Simulation summary

LAK on r2SCAN geometries run on amorphous InGaZnO4 (cooled at 270 K/ps), O atom (bonded to 1 In, 2 Ga and 1 Zn; 2.62 Å from the defect) at an O vacancy holding one H (charge +1; as H on metal; the missing O was bonded to 2 In and 1 Ga; nearest metals Ga at 1.9 Å, In at 2.3 Å, In at 2.6 Å, Zn at 2.8 Å and In at 3.1 Å) (remark: such values missed their lab check; a learned potential made the glass) finished: electric quadrupole coupling constant C_Q of the O-17 nucleus = 2.90 MHz